crystal & space group & method & remark & result & lab value \\
\hline
Li2Ti2WOF14 & Cc & r2SCAN+rVV10 & - & calculated density 3.99 g/cc; energy relative to competing phases 64 meV/atom; atomization energy per atom 5.13 eV atom⁻¹ & - \\
Fe2O3 & P-1 & r2SCAN & - & net magnetic moment μ 0.5 Bohr magnetons per atom & Fe2O3 (γ (spinel structure), Fd-3m): saturation moment per atom = 0.472 μB (1.3 to 4.2 K, ballistic magnetisation) \\
RaCaGe & Pnma & r2SCAN & - & calculated density 5.35 g/cc; energy relative to competing phases 23 meV/atom; atomization energy per atom 3.10 eV atom⁻¹ & - \\
KOsI6 & R-3 & r2SCAN+rVV10 & - & highest magnetic moment on any atom 1.50 μ_B; magnetization 0.00 T; energy gain of the FM state over the most stable alternative spin configuration -65 meV per magnetic atom & - \\
ErRuSi & Pnma & PBE & - & formation enthalpy -0.8 eV atom⁻¹ & - \\
LiNi2F5 & I41/amd & r2SCAN & - & net magnetic moment μ 0.0 Bohr magnetons per atom & - \\
CuPtO2 & I4122 & r2SCAN & - & spin polarisation of the current along its most favourable direction 0.0 %; max. AM spin splitting 0.00 eV; average AM spin splitting 0.000 eV; stabilization energy of the best altermagnetic state over the best non-altermagnetic state -6.5 meV per magnetic atom & - \\
Sr2PN3 & Cmce & HSE06 & - & calculated Eg^dir 3.52 eV; calculated density 4.78 g/cc; energy relative to competing phases -157 meV/atom & - \\
Li5Mn3O8 & C2/m & r2SCAN+U & - & average volume per atom 8 A^3/atom & - \\
RbBaAuC4 & R3m & DD-r2SCANH with spin-orbit coupling & - & smallest vertical gap relative to the band gap Eg, both from DD-r2SCANH 0.04 eV & - \\
KNiPdF5 & Amm2 & r2SCAN+U & - & calculated density 4.51 g/cc; energy relative to competing phases 67 meV/atom & - \\
Zn2InAlO5 & P63mc & r2SCAN & - & formation enthalpy -2.1 eV atom⁻¹ & - \\
MnFeGaS4 & I-4 & r2SCAN & - & calculated Eg^dir 0.90 eV & - \\
CuMgMn3O8 & C2/m & r2SCAN & - & calculated density 4.54 g/cc; atomization energy per atom 4.74 eV atom⁻¹ & - \\
SrLa3FeN4 & P4/nmm & r2SCAN & - & formation enthalpy -1.2 eV atom⁻¹ & - \\
Cs2MnZnAs2 & Pccm & r2SCAN+rVV10 & - & highest magnetic moment on any atom 4.09 μ_B; magnetization 0.00 T; energy gain of the FM state over the most stable alternative spin configuration -195 meV per magnetic atom & - \\
CdCr3O6 & R3 & r2SCAN & - & highest magnetic moment on any atom 2.27 μ_B; magnetization 0.00 T; energy gain of the FM state over the most stable alternative spin configuration -6 meV per magnetic atom & - \\
tetragonal perovskite BaTiO3 & - & PBE & - & formation enthalpy -3.1 eV atom⁻¹ & formation enthalpy = -1659.8 kJ/mol (298 K) \\
NpOsPd & P3m1 & PBE & - & net magnetic moment μ 1.2 Bohr magnetons per atom & - \\
TlRe3Te4Cl2 & P-1 & r2SCAN+rVV10 & - & formation enthalpy -0.5 eV atom⁻¹ & - \\
Sr3Ag2AuBi3 & P63/mmc & r2SCAN & - & average volume per atom 30 A^3/atom & - \\
Sc4(SO4)5(S2O3) & P1 & r2SCAN & - & average volume per atom 15 A^3/atom & - \\
YCo3ZnB & P6/mmm & r2SCAN & the magnetic order is undecided & net magnetic moment μ 0.4 Bohr magnetons per atom & - \\
NaLi2AlH6 & P-3 & r2SCAN & - & average volume per atom 10 A^3/atom & - \\